[r²SCAN + SOC] Sr2Sb (I4/mmm, no. 139), mobile electrons (remark: The undoped crystal's own electrons and holes change the coefficient by 10 μV/K or more up to 10²⁰ per cm³ at 300 K, up to 10²¹ at 600 K and up to 10²¹ at 900 K, and the second set's often at heavier doping and lower temperature too. Those values, of which some even have their sign reversed, hang on the overlap, and on giving electrons and holes the same relaxation time. r2SCAN can close a real gap. HSE06 gives these bands no gap): absolute Seebeck coefficient S(T = 600 K) at doping level N = 1e+18 cm⁻³ = -1 μV K⁻¹, absolute Seebeck coefficient S(T = 600 K) at doping level N = 1e+19 cm⁻³ = -2 μV K⁻¹, absolute Seebeck coefficient S(T = 600 K) at doping level N = 1e+20 cm⁻³ = -7 μV K⁻¹, absolute Seebeck coefficient S(T = 600 K) at doping level N = 1e+21 cm⁻³ = -34 μV K⁻¹
[r²SCAN+rVV10] arsenous iodide (R-3, no. 148): u_rms of As along c at 298 K = 0.177 Å, root-mean-square displacement of arsenic perpendicular to the c axis at 298 K = 0.149 Å, u_rms of I along c at 298 K = 0.171 Å, root-mean-square displacement of iodine perpendicular to the c axis at 298 K = 0.158 Å
[r²SCAN+U and HSE06] Cs3MnF7 (P4/mbm, no. 127): frequency ω of the strongest infrared-active mode = 604 cm^-1, IR intensity of the most intense mode = 1083 km/mol, sum of infrared (IR) band intensities = 2339 km/mol, maximum polar LO phonon wavenumber = 659 cm^-1
[r²SCAN] MgSn(AsO4)2 (C2/m, no. 12), for T = 600 K: frequency at 50% cumulative lattice thermal conductivity = 74 cm^-1, frequency at 90% cumulative lattice thermal conductivity = 228 cm^-1
[r²SCAN+U] Mg2Mo3O8 (P6_3mc, no. 186): minimum magnesium–oxygen bond distance d_min = 1.89 Å, minimum molybdenum–oxygen bond distance d_min = 2.00 Å
[r²SCAN] Sr4AlRuO8 (Cmmm): convex hull distance ΔE_hull = 0.0 meV per atom, cohesive energy per atom = 5.60 eV/atom, mass density = 5.45 g/cm³
[r²SCAN + SOC] Ga3AsS3 (Cm, no. 8), mobile electrons: maximum power factor per unit relaxation time (PF/τ) for Seebeck magnitudes ≥ 100 μV/K at 300 K = 2.4 ×10¹⁰ W/(m K² s), maximum power factor per unit relaxation time (PF/τ) for Seebeck magnitudes ≥ 100 μV/K at 600 K = 12 ×10¹⁰ W/(m K² s), maximum power factor per unit relaxation time (PF/τ) for Seebeck magnitudes ≥ 100 μV/K at 900 K = 30 ×10¹⁰ W/(m K² s)
[r²SCAN] Cs3(B12H12)I (R-3m, no. 166), for T = 300 K: frequency at 50% cumulative lattice thermal conductivity = 39 cm^-1, frequency at 90% cumulative lattice thermal conductivity = 85 cm^-1
[r²SCAN] YMgIn (P-62m, no. 189): plasma energy ħω_p = 1.7 eV, rms Fermi velocity = 0.47 ×10⁶ m/s, spin-summed density of states at the Fermi energy = 0.13 per eV per atom, EPC constant λ = 0.08, transport e-ph coupling strength (λtr) = 0.09, phonon energy ħω where cumulative λtr(ω) reaches λtr/2 = 16 meV
[HSE06] PtGeSeS2 (C2/m, no. 12): electronic contribution to the dielectric constant = 6.77, refractive index n = 2.60, n_max − n_min = 0.568, reflectance in the transparent region below the gap = 0.198, electronic polarizability = 17.8 Å³ per formula unit
[r²SCAN + SOC] alpha-BeCl2 (Ibam), electrons: absolute Seebeck coefficient S(T = 600 K) at doping level N = 1e+18 cm⁻³ = -533 μV K⁻¹, absolute Seebeck coefficient S(T = 600 K) at doping level N = 1e+19 cm⁻³ = -337 μV K⁻¹, absolute Seebeck coefficient S(T = 600 K) at doping level N = 1e+20 cm⁻³ = -164 μV K⁻¹, absolute Seebeck coefficient S(T = 600 K) at doping level N = 1e+21 cm⁻³ = -71 μV K⁻¹
[r²SCAN+rVV10] Ca3Sn2S7 (P6_3, no. 173): Ca root mean square displacement (1D RMSD) at 298 K = 0.114 Å, Sn root mean square displacement (1D RMSD) at 298 K = 0.104 Å, S root mean square displacement (1D RMSD) at 298 K = 0.112 Å